First-principles data

O on N's site next to S on N's site in wurtzite AlN (space group P63mc) (charge +1, spin 1/2, about C1 symmetry, nucleus: S with 4 Al at 2.21 to 2.28 Å, part of the defect, 2.28 Å from the atom with the most spin) was studied in HSE06 (remark: this charge is never the stable one; the isotropic part lacks core polarization), where its smallest-magnitude principal value of the ³³S hyperfine tensor equals -0.72 MHz, its ³³S A-tensor eigenvalue with the middle absolute value equals -0.83 MHz and its largest-magnitude principal value of the ³³S hyperfine tensor equals -0.86 MHz.
A pair made of O-site S and Hf-site Y in m-HfO2 (charge 0, spin 1/2, on the O site with 3 Hf at a mean 2.08 Å, about C1 symmetry, nucleus: S with 2 O at 2.35 to 2.56 Å, 3 Hf at 2.44 to 2.76 Å and 1 Y at 2.90 Å, part of the defect and with the most spin) was studied in HSE06 (remark: this charge is never the stable one; the isotropic part lacks core polarization), where its smallest-magnitude principal value of the ³³S hyperfine tensor equals -29.7 MHz, its ³³S A-tensor eigenvalue with the middle absolute value equals -30.2 MHz and its largest-magnitude principal value of the ³³S hyperfine tensor equals 150 MHz.
In on Ge's site next to S on Ge's site in diamond-cubic Ge (space group Fd-3m) (at the measured lattice, charge 0, spin 1/2, about C3v symmetry, nucleus: S with 3 Ge at 2.47 to 2.48 Å and 1 In at 2.65 Å, part of the defect, 2.47 Å from the atom with the most spin) was studied in HSE06 (remark: the cell is far too small for this state; sensitive to the k-mesh; the isotropic part lacks core polarization), where its smallest-magnitude principal value of the ³³S hyperfine tensor equals 267 MHz, its ³³S A-tensor eigenvalue with the middle absolute value equals 267 MHz and its largest-magnitude principal value of the ³³S hyperfine tensor equals 281 MHz.